Relaxed structures from a DFT study of Sn on In's site at the P core of the 90° Shockley partial in InP (F-43m)

They can include metastable forms and reference structures, such as a clean host or a free molecule. Learned potentials proposed many of the starting structures, and made any amorphous part.

The defect in the dipole's cell (In287P288Sn, charge +1), relaxed in r2SCAN:
576
Lattice="20.4103 -20.5032 0.021 22.9027 20.5032 -0.0398 0 0 16.707" pbc="T T T"
P 11.419 -10.671 0.022
P 21.136 -7.263 0.002
P 28.3 -7.266 0
In 8.953 -6.366 0.016
In 23.545 -6.399 -0.001
In 30.698 -6.438 0.021
P 30.776 -3.868 0.007
P 37.689 -3.943 0.002
P 8.852 -3.812 0.014
P 23.694 -3.837 -0.005
In 3.968 -2.978 0.006
In 18.93 -2.985 -0.004
In 1.113 0.435 0.001
In 8.185 0.406 0.034
P 36.898 2.92 -0.007
P 22.072 2.991 -0.011
In 17.375 3.899 -0.006
In 24.485 3.867 -0.013
P 17.441 6.444 0.004
P 24.598 6.422 -0.006
P 31.881 6.365 0.04
In 19.831 7.28 -0.005
In 27.017 7.269 0
In 34.304 7.252 -0.006
P 12.646 9.789 -0.015
P 19.842 9.833 0.003
P 27.053 9.829 -0.006
In 15.038 10.62 0.031
In 22.237 10.692 -0.009
In 29.472 10.688 0.008
P 29.441 13.249 -0.015
P 22.184 13.252 -0.015
In 17.39 14 -0.003
In 24.591 14.104 -0.021
In 19.63 17.465 -0.029
P 3.53 -0.44 0.065
In 31.853 3.793 0.117
P 15 13.175 0.087
In 14.545 0.592 0.194
In 33.176 -3.098 0.278
P 33.92 -0.613 0.887
In 12.055 0.594 1.462
P 35.987 -0.616 1.743
P 12.754 -3.719 1.927
In 12.674 -6.296 2.029
P 30.056 -0.501 2.005
In 25.386 0.447 1.99
P 11.425 3.038 2.012
In 6.758 3.896 2.03
In 13.786 3.94 2.046
In 9.066 7.279 2.028
In 23.229 17.51 2.048
P 22.828 20.057 2.035
P 17.632 -17.496 2.098
In 20.053 -16.638 2.096
P 19.915 -14.09 2.093
P 27.082 -14.06 2.065
In 15.034 -13.265 2.1
In 22.325 -13.237 2.09
P 15.037 -10.689 2.092
P 22.286 -10.682 2.087
P 29.448 -10.68 2.076
In 31.858 -9.902 2.087
In 10.216 -9.762 2.115
In 17.465 -9.822 2.094
In 24.686 -9.821 2.087
P 31.844 -7.359 2.092
P 17.517 -7.258 2.098
P 24.719 -7.266 2.085
P 10.233 -7.178 2.102
In 19.944 -6.403 2.092
In 27.118 -6.424 2.084
P 27.226 -3.864 2.075
P 5.222 -3.815 2.106
P 20.099 -3.843 2.096
In 36.516 -3.163 2.102
In 22.522 -2.967 2.079
In 29.62 -3.043 2.095
In 7.648 -2.914 2.14
In 15.281 -2.927 2.057
P 15.906 -0.441 2.116
P 22.948 -0.426 2.057
In 4.784 0.432 2.13
In 18.279 0.425 2.106
In 40.85 0.469 2.065
P 4.392 2.977 2.07
P 18.506 2.982 2.081
P 25.708 2.994 2.062
In 35.522 3.71 2.108
In 28.158 3.829 2.073
In 20.897 3.854 2.082
P 35.514 6.303 2.061
P 21.005 6.411 2.085
P 28.242 6.395 2.082
P 13.839 6.475 2.08
In 30.672 7.246 2.134
In 16.244 7.26 2.092
In 23.403 7.281 2.084
P 16.244 9.808 2.114
P 23.437 9.841 2.082
P 30.706 9.824 2.096
In 18.635 10.655 2.094
In 25.847 10.699 2.082
P 18.586 13.212 2.097
P 25.813 13.261 2.072
In 20.972 14.081 2.075
In 28.23 14.129 2.077
P 20.837 16.646 2.06
In 34.223 -6.539 2.223
P 7.235 -0.377 2.251
P 33.024 2.882 2.251
P 34.161 -3.989 2.408
In 32.345 0.419 2.665
P 12.319 -0.419 3.854
In 28.829 0.428 4.038
In 37.131 0.453 4.043
In 11.646 -2.884 4.087
P 26.447 -0.438 4.128
P 39.576 -0.444 4.067
In 1.13 0.435 4.147
P 14.922 2.972 4.118
P 7.875 3.103 4.141
In 10.266 3.937 4.11
In 39.298 3.858 4.139
P 10.255 6.479 4.118
P 24.436 16.65 4.142
In 19.643 17.514 4.142
P 21.23 -17.519 4.183
In 23.634 -16.659 4.183
P 16.281 -14.094 4.182
P 23.507 -14.106 4.178
In 25.903 -13.252 4.171
In 18.705 -13.239 4.181
P 11.424 -10.685 4.191
P 18.679 -10.683 4.177
P 25.853 -10.7 4.173
In 28.249 -9.875 4.168
In 13.835 -9.766 4.171
In 21.094 -9.828 4.176
P 21.14 -7.27 4.174
P 28.246 -7.332 4.174
P 13.862 -7.184 4.15
In 30.657 -6.598 4.188
In 16.312 -6.363 4.182
In 23.544 -6.402 4.171
In 9.033 -6.236 4.193
P 30.64 -4.072 4.166
P 37.704 -3.902 4.207
P 16.432 -3.801 4.189
P 23.686 -3.845 4.166
P 9.067 -3.631 4.198
In 3.94 -2.989 4.183
In 18.899 -2.964 4.177
In 26.089 -2.986 4.161
P 3.531 -0.447 4.17
P 19.363 -0.433 4.234
In 14.716 0.399 4.192
In 21.792 0.437 4.176
P 29.355 2.948 4.183
P 22.087 2.989 4.164
P 36.858 2.982 4.16
In 17.31 3.829 4.161
In 24.501 3.859 4.154
P 17.407 6.389 4.179
P 24.616 6.422 4.164
P 31.879 6.353 4.243
In 19.801 7.247 4.172
In 34.31 7.234 4.162
In 12.652 7.285 4.168
In 27.032 7.284 4.167
P 12.639 9.827 4.174
P 19.828 9.805 4.177
P 27.08 9.852 4.165
In 15.047 10.61 4.21
In 22.222 10.676 4.171
In 29.501 10.737 4.175
P 22.174 13.236 4.163
P 29.51 13.316 4.159
In 17.392 14.037 4.19
In 24.578 14.093 4.157
In 31.841 3.778 4.339
P 15.024 13.155 4.263
In 8.36 0.586 4.38
In 32.92 -3.126 4.496
P 32.253 -0.636 5.136
In 10.845 0.586 5.652
P 30.173 -0.631 5.95
P 36.114 -0.507 6.141
In 29.579 -3.127 6.238
In 40.831 0.438 6.162
In 25.358 0.462 6.245
P 11.43 3.035 6.174
In 20.888 3.84 6.249
In 13.82 3.854 6.221
In 28.125 3.859 6.245
P 13.833 6.412 6.237
In 9.066 7.273 6.22
P 25.803 13.244 6.243
In 28.218 14.106 6.24
P 20.837 16.65 6.231
In 23.226 17.522 6.229
P 22.852 20.072 6.195
P 17.603 -17.515 6.265
In 20.025 -16.656 6.269
P 19.904 -14.101 6.27
P 27.081 -14.068 6.273
In 15.074 -13.213 6.272
In 22.315 -13.249 6.268
P 15.054 -10.651 6.256
P 22.277 -10.691 6.267
P 29.447 -10.683 6.26
In 31.851 -9.884 6.288
In 10.219 -9.767 6.279
In 17.482 -9.809 6.264
In 24.677 -9.829 6.259
P 17.531 -7.252 6.256
P 24.705 -7.275 6.262
P 31.841 -7.341 6.299
P 10.233 -7.181 6.277
In 27.106 -6.452 6.264
In 19.954 -6.401 6.261
In 12.673 -6.298 6.263
P 27.188 -3.897 6.261
P 5.201 -3.844 6.262
P 20.106 -3.847 6.254
P 12.742 -3.716 6.269
In 36.504 -3.057 6.28
In 22.527 -2.975 6.257
In 7.614 -2.922 6.263
In 15.249 -2.912 6.3
P 6.988 -0.435 6.312
P 22.955 -0.437 6.261
In 4.621 0.424 6.295
In 18.121 0.431 6.307
P 4.381 2.981 6.257
P 18.484 2.977 6.254
P 25.689 3.006 6.253
In 6.758 3.885 6.257
In 35.632 3.854 6.291
P 20.999 6.401 6.258
P 28.233 6.417 6.262
P 35.559 6.409 6.255
In 16.228 7.241 6.269
In 23.401 7.267 6.251
In 30.661 7.272 6.307
P 16.24 9.793 6.295
P 23.433 9.828 6.255
P 30.702 9.842 6.27
In 18.632 10.643 6.265
In 25.844 10.684 6.253
P 18.593 13.198 6.266
In 20.973 14.088 6.25
In 34.232 -6.538 6.368
P 15.66 -0.376 6.416
P 33.217 2.945 6.434
P 34.189 -3.99 6.486
In 33.837 0.472 6.829
P 10.57 -0.438 8.029
In 29.122 0.439 8.192
In 37.357 0.406 8.176
In 25.896 -13.202 8.346
P 25.871 -10.653 8.349
In 28.275 -9.823 8.345
P 13.895 -7.227 8.328
In 16.336 -6.393 8.35
P 16.485 -3.841 8.345
P 23.694 -3.837 8.348
In 18.93 -2.984 8.35
In 26.098 -2.96 8.342
In 11.271 -2.904 8.26
P 19.366 -0.451 8.344
P 39.739 -0.456 8.281
P 26.642 -0.432 8.26
In 21.768 0.442 8.329
P 36.879 2.937 8.349
P 7.931 2.979 8.322
P 22.072 2.991 8.342
P 29.389 2.979 8.311
P 15.001 3.105 8.334
In 10.293 3.89 8.274
In 17.375 3.898 8.347
In 24.486 3.867 8.34
In 39.293 3.86 8.325
P 10.252 6.438 8.3
P 24.599 6.423 8.347
In 12.654 7.243 8.325
In 19.831 7.28 8.348
In 34.305 7.259 8.347
P 12.646 9.787 8.338
P 27.054 9.829 8.348
In 22.236 10.691 8.344
P 22.184 13.25 8.339
P 29.441 13.249 8.339
In 17.389 14.017 8.349
In 24.589 14.104 8.333
P 24.456 16.661 8.316
In 19.639 17.491 8.324
P 21.219 -17.521 8.357
In 23.619 -16.657 8.361
P 16.282 -14.088 8.361
P 23.511 -14.099 8.356
In 18.705 -13.233 8.36
P 11.419 -10.665 8.376
P 18.676 -10.674 8.357
In 13.844 -9.794 8.352
In 21.092 -9.821 8.355
P 21.137 -7.261 8.355
P 28.3 -7.267 8.354
In 8.953 -6.367 8.369
In 23.546 -6.398 8.353
In 30.698 -6.436 8.375
P 30.778 -3.867 8.361
P 37.695 -3.934 8.352
P 8.851 -3.813 8.368
In 3.967 -2.978 8.36
P 3.532 -0.442 8.419
In 1.113 0.429 8.358
In 8.181 0.404 8.387
P 17.44 6.443 8.356
P 31.883 6.365 8.393
In 27.018 7.269 8.353
P 19.841 9.833 8.356
In 15.039 10.618 8.384
In 29.472 10.688 8.361
P 15.005 13.169 8.439
In 14.544 0.592 8.547
In 31.858 3.789 8.466
In 33.178 -3.092 8.64
P 33.931 -0.618 9.258
In 12.054 0.593 9.815
P 36.002 -0.634 10.107
P 12.754 -3.719 10.281
In 25.387 0.447 10.345
P 17.626 -17.505 10.44
In 20.04 -16.643 10.446
P 19.915 -14.092 10.444
P 27.081 -14.062 10.419
In 15.031 -13.258 10.448
In 22.323 -13.239 10.443
P 15.037 -10.683 10.446
P 22.286 -10.683 10.44
P 29.446 -10.683 10.429
In 31.855 -9.907 10.44
In 17.466 -9.82 10.447
In 24.685 -9.821 10.441
P 31.841 -7.366 10.444
P 24.719 -7.266 10.439
In 19.945 -6.402 10.445
In 27.117 -6.424 10.437
In 12.674 -6.295 10.383
P 27.224 -3.864 10.428
P 20.099 -3.842 10.449
In 36.51 -3.151 10.45
In 22.522 -2.966 10.433
In 29.617 -3.041 10.444
In 15.281 -2.927 10.411
P 30.047 -0.498 10.359
P 22.949 -0.426 10.411
In 40.852 0.453 10.385
P 4.391 2.976 10.423
P 11.424 3.037 10.365
P 18.506 2.983 10.435
P 25.708 2.994 10.416
In 35.536 3.728 10.427
In 28.158 3.829 10.425
In 6.756 3.894 10.384
In 13.786 3.939 10.399
In 20.898 3.854 10.436
P 35.509 6.32 10.422
P 21.005 6.412 10.438
P 28.243 6.395 10.435
P 13.839 6.473 10.434
In 9.064 7.277 10.381
In 16.244 7.258 10.446
In 23.403 7.281 10.438
P 23.436 9.841 10.437
In 18.634 10.657 10.446
In 25.847 10.699 10.435
P 18.585 13.213 10.447
P 25.812 13.261 10.426
In 20.972 14.081 10.429
In 28.229 14.129 10.431
P 20.84 16.64 10.41
In 23.228 17.511 10.402
P 22.838 20.057 10.4
In 10.216 -9.761 10.471
P 17.518 -7.255 10.452
P 10.233 -7.177 10.456
P 5.221 -3.815 10.461
In 7.647 -2.915 10.494
P 15.906 -0.441 10.469
In 4.78 0.43 10.486
In 18.279 0.425 10.46
In 30.674 7.246 10.485
P 16.244 9.806 10.468
P 30.707 9.825 10.45
In 34.221 -6.552 10.572
P 7.232 -0.378 10.607
P 33.03 2.889 10.602
P 34.165 -4.01 10.756
In 32.343 0.424 10.993
P 12.319 -0.419 12.207
In 37.104 0.439 12.333
In 11.646 -2.884 12.441
P 39.563 -0.443 12.403
In 28.83 0.429 12.394
P 21.23 -17.519 12.532
In 23.634 -16.659 12.535
P 16.279 -14.097 12.529
P 23.506 -14.106 12.532
In 25.903 -13.252 12.525
In 18.704 -13.241 12.529
P 18.678 -10.684 12.53
P 25.852 -10.7 12.527
In 28.249 -9.875 12.522
In 13.835 -9.765 12.525
In 21.093 -9.828 12.528
P 21.14 -7.271 12.527
P 28.245 -7.332 12.527
P 13.862 -7.183 12.505
In 30.656 -6.599 12.538
In 16.312 -6.363 12.536
In 23.544 -6.402 12.524
In 9.032 -6.236 12.547
P 30.636 -4.072 12.517
P 16.432 -3.801 12.543
P 23.686 -3.846 12.52
In 3.939 -2.989 12.539
In 18.899 -2.964 12.531
In 26.088 -2.985 12.514
P 3.53 -0.447 12.532
P 26.448 -0.438 12.484
In 1.129 0.434 12.507
In 14.716 0.4 12.546
In 21.792 0.438 12.53
P 29.353 2.949 12.537
P 14.922 2.972 12.472
P 22.087 2.989 12.518
P 36.854 2.973 12.495
P 7.875 3.103 12.494
In 17.31 3.829 12.516
In 10.266 3.936 12.463
In 24.502 3.859 12.508
In 39.295 3.854 12.474
P 17.407 6.389 12.533
P 24.616 6.421 12.518
P 10.255 6.479 12.472
In 19.801 7.247 12.526
In 34.31 7.236 12.518
In 12.652 7.284 12.521
In 27.032 7.284 12.519
P 12.639 9.826 12.527
P 19.828 9.805 12.53
P 27.08 9.852 12.518
In 22.222 10.677 12.525
In 29.501 10.737 12.529
P 22.174 13.237 12.519
P 29.51 13.316 12.513
In 17.391 14.034 12.54
In 24.578 14.093 12.512
P 24.435 16.65 12.497
In 19.642 17.518 12.482
P 11.423 -10.683 12.551
P 37.705 -3.904 12.552
P 9.066 -3.631 12.552
P 19.363 -0.433 12.587
P 31.879 6.356 12.598
In 15.048 10.606 12.564
P 15.025 13.15 12.615
In 8.36 0.585 12.733
In 31.836 3.782 12.677
In 32.921 -3.136 12.828
P 32.259 -0.641 13.467
In 10.846 0.586 14.005
P 30.184 -0.63 14.303
P 36.125 -0.497 14.518
In 40.818 0.451 14.472
P 11.43 3.036 14.528
P 17.61 -17.509 14.603
In 20.037 -16.652 14.617
P 19.904 -14.099 14.622
P 27.082 -14.067 14.627
In 15.076 -13.219 14.618
In 22.316 -13.247 14.621
P 15.054 -10.657 14.61
P 22.277 -10.69 14.62
P 29.448 -10.681 14.613
In 31.852 -9.882 14.64
In 10.218 -9.766 14.635
In 17.481 -9.812 14.616
In 24.677 -9.829 14.612
P 17.53 -7.255 14.609
P 24.706 -7.275 14.616
P 10.233 -7.181 14.632
In 27.107 -6.451 14.618
In 19.954 -6.403 14.614
In 12.673 -6.299 14.617
P 27.19 -3.895 14.614
P 5.202 -3.844 14.617
P 20.106 -3.848 14.608
P 12.742 -3.716 14.623
In 29.581 -3.124 14.59
In 36.513 -3.084 14.63
In 22.527 -2.975 14.61
In 7.615 -2.921 14.618
P 22.955 -0.437 14.616
In 25.359 0.462 14.6
P 4.383 2.982 14.61
P 18.484 2.977 14.608
P 25.689 3.006 14.608
In 20.888 3.84 14.602
In 35.626 3.838 14.606
In 6.759 3.886 14.61
In 13.82 3.854 14.575
In 28.124 3.86 14.598
P 13.834 6.413 14.591
P 20.999 6.401 14.611
P 28.231 6.418 14.616
P 35.563 6.394 14.614
In 16.228 7.241 14.623
In 9.067 7.274 14.573
In 23.401 7.267 14.605
P 23.434 9.828 14.609
P 30.701 9.843 14.624
In 18.633 10.641 14.618
In 25.844 10.683 14.606
P 18.593 13.198 14.618
P 25.803 13.244 14.597
In 20.972 14.09 14.604
In 28.219 14.106 14.594
P 20.832 16.659 14.58
In 23.226 17.522 14.583
P 22.834 20.073 14.556
P 31.843 -7.338 14.651
In 34.234 -6.537 14.716
In 15.249 -2.912 14.653
P 6.991 -0.434 14.668
In 4.625 0.426 14.65
In 18.12 0.431 14.661
In 30.659 7.272 14.66
P 16.24 9.794 14.65
P 34.188 -3.984 14.83
P 15.66 -0.376 14.77
P 33.211 2.949 14.786
In 33.806 0.479 15.174
P 10.573 -0.437 16.382
In 29.125 0.437 16.547
Sn 37.334 0.397 16.537
In 11.272 -2.904 16.613
P 26.644 -0.432 16.614
P 39.72 -0.436 16.633
In 10.293 3.891 16.628
P 21.221 -17.516 16.71
In 23.623 -16.654 16.714
P 16.277 -14.098 16.714
P 23.512 -14.097 16.71
In 18.705 -13.236 16.714
In 25.897 -13.201 16.699
P 18.673 -10.678 16.711
P 25.872 -10.652 16.702
In 13.844 -9.798 16.705
In 21.09 -9.823 16.709
In 28.276 -9.823 16.699
P 13.895 -7.231 16.681
In 16.336 -6.394 16.703
P 16.485 -3.842 16.698
In 26.099 -2.961 16.696
P 19.365 -0.452 16.698
In 21.767 0.442 16.682
P 7.932 2.981 16.676
P 29.388 2.978 16.665
P 15.001 3.106 16.688
In 39.337 3.857 16.674
P 10.253 6.44 16.654
In 12.655 7.245 16.679
P 24.456 16.662 16.668
